Computed values

Formula; Space group; Case; Theory; Remark; Result
Cd2SSe; -; two-dimensional structure; PBEsol; doubtful; electron affinity (EA) 4.73 eV
VSn2S6; P-3m1, trigonal; P = 3 GPa; r2SCAN; doubtful: the average over energy may be far from the value at the Fermi level itself, and can even change the other way; density of electronic states g(E) within roughly 0.2 eV on either side of the Fermi level 0.272 states/eV per atom